[rev-vdW-DF2] single-layer PtS₂ on top of polar single-layer α-In₂Se₃, commensurate 2×2/√3×√3 heterobilayer, twist angle 30°, strain applied to the polar layer, whose dipole points at PtS₂ on its 4-fold coordinated face (remark: not checked against measurements; sensitive to the choice of valence shells): layer-layer binding energy = 13.66 meV Å⁻², van der Waals gap (distance between facing atomic planes) = 3.270 Å